DFT results

fluorite-type DyH$_{2}$(111) on a hexagonal Nb$_{2}$GaC(0001) substrate | r2SCAN+rVV10 | work of separation: 2.50 J/m² | closest atomic contact across the interface: 1.99 angstrom | Φ(DyH$_{2}$) − Φ(Nb$_{2}$GaC): -1.77 eV
orthorhombic BaTiO$_{3}$(010) on a mullite-type Bi$_{2}$Al$_{4}$O$_{9}$(010) substrate | r2SCAN+rVV10 | work of separation: 0.584 J/m² | closest atomic contact across the interface: 2.25 angstrom | interface dipole: 1.00 eV
rhombohedral Ni$_{3}$Se$_{2}$(10$\bar{1}$1) on a tetragonal W$_{2}$B(211) substrate | r2SCAN+rVV10 | work of separation: 2.84 J/m² | closest atomic contact across the interface: 1.91 angstrom | Φ(Ni$_{3}$Se$_{2}$) − Φ(W$_{2}$B): -0.245 eV
perovskite KTaO$_{3}$(110) on a tetragonal CuGaSe$_{2}$(101) substrate, fit 2 | r2SCAN+rVV10 | work of separation: 0.688 J/m² | closest atomic contact across the interface: 1.92 angstrom | interface dipole: -0.909 eV
hexagonal NbN(10$\bar{1}$1) on a B2 HoMg(100) substrate | r2SCAN+rVV10 | work of separation: 3.25 J/m² | closest atomic contact across the interface: 2.50 angstrom | Φ(NbN) − Φ(HoMg): 0.494 eV
hexagonal WC(10$\bar{1}$0) on a MAX-phase Ti$_{2}$AlN(10$\bar{1}$0) substrate | r2SCAN+rVV10 | work of separation: 3.02 J/m² | closest atomic contact across the interface: 2.04 angstrom | Φ(WC) − Φ(Ti$_{2}$AlN): 1.46 eV
cubic MgS(100) on a monoclinic InNbO$_{4}$(110) substrate | r2SCAN+rVV10 | work of separation: 0.861 J/m² | closest atomic contact across the interface: 1.92 angstrom | interface dipole: -0.132 eV
Fd-3m MgIn2S4(100) on I4/mmm K2HgO2(001) | r2SCAN+rVV10 | work of separation: 0.189 J/m² | closest atomic contact across the interface: 3.25 angstrom | interface dipole: 1.78 eV
orthorhombic NiGe(001) on an orthorhombic Rh$_{2}$O$_{3}$(100) substrate | r2SCAN+rVV10 (remark: this method failed a lab check: work of separation) | work of separation: 2.35 J/m²
R-3m Bi(01-12) on Fm-3m Pd(111) | r2SCAN+rVV10 | work of separation: 2.48 J/m² | closest atomic contact across the interface: 2.64 angstrom | Φ(Bi) − Φ(Pd): -1.22 eV
tetragonal Sn(100) on a cubic CoSi(100) substrate, fit 3 | r2SCAN+rVV10 | work of separation: 1.92 J/m² | closest atomic contact across the interface: 2.59 angstrom | Φ(Sn) − Φ(CoSi): -0.483 eV
tetragonal Bi$_{2}$O$_{2}$Te(103) on a cubic Ge(110) substrate, fit 2 | r2SCAN+rVV10 | work of separation: 1.10 J/m² | closest atomic contact across the interface: 1.87 angstrom